Crystal  Space group  Method  Volume-normalized absorption cross section of a small nanosphere in water (400–700 nm) [μm²/μm³]  Volume-normalized absorption cross section of a small nanosphere in water (700–1350 nm) [μm²/μm³]
orthorhombic Mg$_6$Rh$_5$Bi  Immm, #71  DFT-r2SCAN  24  4.1
Au3Bi  R-3m  DFT-r2SCAN  13  3.9
tetragonal Hf$_2$Pt$_9$Cu  P4/mmm, #123  DFT-r2SCAN  10  4.0
monoclinic Mo$_4$Rh$_3$Ir$_2$  C2/m, #12  DFT-r2SCAN  7.3  2.5
monoclinic Sr$_3$Hg$_2$Sb$_4$  C2/m, #12  r2SCAN+rVV10  10  2.7
simple cubic Sn  -  DFT-r2SCAN  3.4  0.63
monoclinic Sr$_3$Al$_2$Ge$_2$  C2/m, #12  DFT-r2SCAN  15  6.2
orthorhombic Ca$_3$Ir$_2$Zn$_9$  Immm, #71  DFT-r2SCAN  23  4.4
Ti2MoAl  Fm-3m  DFT-r2SCAN  11  3.2
rhombohedral Ag$_3$Pd$_3$Te$_8$  R$\bar{3}$m, #166  r2SCAN+rVV10  26  7.0
rhombohedral Ca$_4$PdAg$_2$  R$\bar{3}$m, #166  DFT-r2SCAN  48  5.1
trigonal ScMgAu$_2$Al$_2$  P$\bar{3}$m1, #164  DFT-r2SCAN  17  7.4
tetragonal La$_2$Ni$_3$ZnSn$_4$  P$\bar{4}$m2, #115  DFT-r2SCAN  16  8.0
orthorhombic Cu$_2$Ag$_2$Au$_7$  Imm2, #44  DFT-r2SCAN  29  2.0
orthorhombic Nb$_2$P  Pnma, #62  DFT-r2SCAN  13  4.5
TiVPt2  P4/mmm  DFT-r2SCAN  11  3.2